{"formula": "Ta at the Cu/β-Si₃N₄ coincidence phase boundary, (111) plane of Cu against (0001) plane of β-Si₃N₄", "case": "one solute atom per 0.50 nm², with Si₃N₄ strained -0.3% and -0.3% to fit a 9:1 surface-cell match at 0° rotation", "xc": "r2SCAN", "remark": "not checked against measurements; an idealized interface, with no sites tried inside the Si3N4; the fracture surfaces are metastable; the conductor would break within itself first; includes a transfer of charge that parted faces wouldn't have", "surface segregation energy E_seg^surf relative to substitution in bulk Cu, solute on the Si₃N₄ fracture surface (negative if bound) [eV]": -1.68}
{"formula": "Ru at the Cu(111)/3C-SiC(111) coincidence interface with Si-terminated SiC", "case": "one solute atom per 0.72 nm², with SiC strained -1.4% and -1.4% to fit a 13:9 surface-cell match at 13.9° rotation", "xc": "r2SCAN", "remark": "not checked against measurements; an idealized interface, with no sites tried inside the SiC; the conductor would break within itself first; includes a transfer of charge that parted faces wouldn't have", "surface segregation energy E_seg^surf relative to substitution in bulk Cu, solute on the SiC fracture surface (negative if bound) [eV]": -0.99}
{"formula": "Ge at the Cu(111)/TiN(111) coincidence interface with N-terminated TiN", "case": "one solute atom per 0.66 nm², with TiN strained -2.4% and -2.4% to fit a 4:3 surface-cell match at 30° rotation", "xc": "r2SCAN", "remark": "not checked against measurements; an idealized interface, with no sites tried inside the TiN", "surface segregation energy, substitutional solute in bulk Cu to the Cu fracture surface, negative if bound [eV]": -0.83}
{"formula": "Mg-doped Cu Σ5 (210)[001] symmetric tilt grain boundary (fcc)", "case": "area per solute atom of 0.86 nm²", "xc": "r2SCAN", "remark": "not checked against measurements", "free surface segregation energy E_seg (bulk Cu substitutional reference, most stable site on either fracture surface, exothermic negative) [eV]": -0.95}